Q: What does r2SCAN give for Ba4Mg3Al in P4/mmm, No. 123?
A: The electrons per atom (filled shells, Ba 5p) is 6.0, the band centre from the Fermi level (filled shells, Ba 5p) is -14.15 eV, the electrons per atom (filled shells, Al 3p) is 2.8 and the band centre from the Fermi level (filled shells, Al 3p) is -0.88 eV.

Q: What does r2SCAN give for glaserite-type Na2BaMg(PO4)2 in P-3m1, No. 164?
A: The electrons per atom (filled shells, Ba 5p) is 5.9, the band centre from the valence band top (filled shells, Ba 5p) is -10.03 eV, the electrons per atom (filled shells, P 3p) is 1.1, the band centre from the valence band top (filled shells, P 3p) is -4.80 eV, the electrons per atom (filled shells, O 2p) is 5.2 and the band centre from the valence band top (filled shells, O 2p) is -2.50 eV.

Q: What does r2SCAN give for K2USnO6 in Fm-3m, No. 225?
A: The electrons per atom (filled shells, Sn 5s) is 0.7, the band centre from the valence band top (filled shells, Sn 5s) is -6.31 eV, the electrons per atom (filled shells, Sn 5p) is 0.9, the band centre from the valence band top (filled shells, Sn 5p) is -3.55 eV, the electrons per atom (filled shells, O 2p) is 4.8 and the band centre from the valence band top (filled shells, O 2p) is -1.76 eV.

Task: estimate the r2SCAN+U result for AgCoAsO4 in I-4, No. 82.
Answer: electrons per atom (filled shells, Ag 4d) 9.9, band centre from the valence band top (filled shells, Ag 4d) -1.42 eV, electrons per atom (filled shells, Co 3d) 7.2, band centre from the valence band top (filled shells, Co 3d) -2.77 eV, electrons per atom (filled shells, As 4s) 0.5 and band centre from the valence band top (filled shells, As 4s) -9.54 eV

Task: estimate the r2SCAN result for Ho4PdGa12 in Im-3m, No. 229.
Answer: electrons per atom (filled shells, Ga 4p) 2.0 and band centre from the Fermi level (filled shells, Ga 4p) -3.54 eV

Task: estimate the r2SCAN+rVV10 result for CuB2C8N8 in C2/m, No. 12.
Answer: electrons per atom (filled shells, N 2p) 3.6 and band centre from the valence band top (filled shells, N 2p) -3.21 eV

Q: What does r2SCAN give for La4IrPt in C2/c, No. 15?
A: The electrons per atom (filled shells, Pt 5d) is 8.8 and the band centre from the Fermi level (filled shells, Pt 5d) is -3.76 eV.

Task: estimate the r2SCAN result for FeNi3 in I4/mmm.
Answer: electrons per atom (filled shells, Fe 3d) 6.6, band centre from the Fermi level (filled shells, Fe 3d) -3.53 eV, electrons per atom (filled shells, Ni 3d) 8.8 and band centre from the Fermi level (filled shells, Ni 3d) -2.36 eV

Q: What does r2SCAN give for ScMg2Pt in F-43m, No. 216?
A: The electrons per atom (filled shells, Sc 3d) is 2.1, the band centre from the Fermi level (filled shells, Sc 3d) is -1.80 eV, the electrons per atom (filled shells, Pt 5d) is 9.2 and the band centre from the Fermi level (filled shells, Pt 5d) is -3.39 eV.

Task: estimate the r2SCAN+U result for Cu3Mn2F12·12H2O in P-1, No. 2.
Answer: electrons per atom (filled shells, H 1s) 0.3, band centre from the valence band top (filled shells, H 1s) -7.69 eV, electrons per atom (filled shells, F 2p) 5.7 and band centre from the valence band top (filled shells, F 2p) -3.62 eV

Q: What does r2SCAN give for Sc3Zr2Ni2 in C2/m, No. 12?
A: The electrons per atom (filled shells, Sc 3d) is 1.9, the band centre from the Fermi level (filled shells, Sc 3d) is -1.52 eV, the electrons per atom (filled shells, Zr 4d) is 3.2, the band centre from the Fermi level (filled shells, Zr 4d) is -1.51 eV, the electrons per atom (filled shells, Ni 3d) is 8.8 and the band centre from the Fermi level (filled shells, Ni 3d) is -2.38 eV.

Task: estimate the r2SCAN result for LaSnS3 in Pnma, No. 62.
Answer: electrons per atom (filled shells, S 3p) 4.6 and band centre from the Fermi level (filled shells, S 3p) -3.69 eV